DFT results

compound, system, method, remark, "average formation energy per adsorbate at a coverage of 4.4 nm⁻², relative to gas-phase CH₄, NH₃ and H₂ [eV]", "average formation energy per adsorbate at a coverage of 5.1 nm⁻², relative to gas-phase CH₄, NH₃ and H₂ [eV]"
adlayer of Me-amd on Si-terminated IrSi(011) (axes b < a < c), "1.57 nm² cell, Me-amd: N,N'-dimethylacetamidinate", RPBE//rev-vdW-DF2, "not checked against measurements; a forced packing, past saturation", 6.19, 6.65